Computed values

| Compound | Case | Method | Remark | Monolayer height, measured from the uncoated surface's highest atom to the molecules' highest atom with H omitted [Å] |
|---|---|---|---|---|
| bare Mo(110) | ordered monolayer of the alcohol C18H38O (R-OH → RO* + ½ H2, R = octadecyl), 3.58 molecules per nm², 1 per cell | rev-vdW-DF2 | this kind of calculation missed its lab check | 16.1 |
| bare α-Al2O3(0001) | ordered monolayer of the thiol C11H24OS (R-SH → RS* + H*, R = 11-hydroxyundecyl, H* on a surface anion), 3.41 molecules per nm², 2 per cell | rev-vdW-DF2 | this kind of calculation missed its lab check | 11.4 |
| bare Cu2O(111) | ordered monolayer of the carboxylic acid C13H10O2 (R-COOH → RCOO* + H*, R = biphenyl-4-yl, H* on a surface anion), 3.23 molecules per nm², 1 per cell | rev-vdW-DF2 | this kind of calculation missed its lab check; a non-stoichiometric surface may be more stable; protons moved, so the layer isn't quite the equation's product; includes a rearrangement of the surface | 8.4 |
| bare Cu(100) surface | ordered monolayer of the amine C8H19N (R-NH2 → RNH2*, R = octyl), 4.51 × 10¹⁴ molecules/cm², 2 per cell | rev-vdW-DF2 | this kind of calculation missed its lab check; not every molecule is bonded to the surface | 11.0 |
| bare monoclinic HfO2(-111) | ordered monolayer of the carboxylic acid C12H24O2 (R-COOH → RCOO* + H*, R = undecyl, H* on a surface anion), 2.29 molecules per nm², 1 per cell | rev-vdW-DF2 | this kind of calculation missed its lab check | 7.6 |
| bare W(110) | ordered monolayer of the thiol C2H6S (R-SH → RS* + ½ H2, R = ethyl), 3.54 molecules per nm², 1 per cell | rev-vdW-DF2 | this kind of calculation missed its lab check | 3.8 |
| bare Ru(0001) surface | ordered monolayer of the phosphonic acid C12H11O3P (R-PO(OH)2 → RPO3H* + ½ H2, R = biphenyl-4-yl), 3.97 × 10¹⁴ molecules/cm², 2 per cell | rev-vdW-DF2 | this kind of calculation missed its lab check | 11.4 |
| bare anatase TiO2(101) | ordered monolayer of the amine C12H27N (R-NH2 → RNH2*, R = dodecyl), 5.17 molecules per nm², 2 per cell | rev-vdW-DF2 | this kind of calculation missed its lab check | 15.0 |